First-principles data

- CuAu-type copper indium selenide: HSE06 energy of formation -0.59 eV/atom; vs experimental value: CuInSe2 (I-42d): formation enthalpy -200 kJ/mol
- Co2PtAl3 in P4/mmm, #123: r²SCAN energy of formation -0.69 eV/atom
- ZrTaSeTe3 in P3m1: LDA (remark: doubtful: it includes the strain energy of another functional's geometry) energy of formation -0.71 eV/atom
- Hf2ZrN in Cmmm, #65: r2SCAN+SOC (remark: doubtful: it includes the strain energy of another functional's geometry) energy of formation -1.05 eV/atom
- HfZrSi2Se8 in I-4, #82: PBEsol energy of formation -0.70 eV/atom
- Sc2ZnSe in Cmcm, #63: PBEsol energy of formation -1.01 eV/atom
- VMnCr in Cmme, #67, 2 + 2 superlattice: PET-OMat-S (machine-learned potential) energy of formation -0.12 eV/atom
- Ti6CN2 in P-31m, #162: MACE-MPA-0 (machine-learned potential) energy of formation -1.12 eV/atom
- Ca2ZnCdP2 in Cm, #8, 1 + 1 superlattice: PBEsol energy of formation -0.74 eV/atom
- Nb3Co in Pm-3n, #223: LDA (remark: doubtful: it includes the strain energy of another functional's geometry) energy of formation -0.06 eV/atom
- Au5Sn in R32, #155: PBEsol energy of formation -0.06 eV/atom; vs experimental value: formation enthalpy -34.8 kJ/mol (ζ′, hcp)
- HfNiAuSi2 in I-4m2, #119: HSE06 energy of formation -0.47 eV/atom
- YLu in P-6m2, #187, 3 + 3 superlattice: SevenNet-0 (machine-learned potential) (remark: doubtful: it relaxed to a cell whose proportions differ from the given one's by over 8%) energy of formation 0.00 eV/atom
- Ru2BC in P-6m2, #187, 4 + 4 superlattice: MS-PBEl energy of formation 0.16 eV/atom
- Nb2Ti2MoWCo2 in Pma2, #28, 2 + 2 superlattice: r²SCAN energy of formation -0.08 eV/atom
- Fe3Ir4Cu in P4/mmm, #123: MACE-MPA-0 (machine-learned potential) (remark: not the ground state) energy of formation 0.02 eV/atom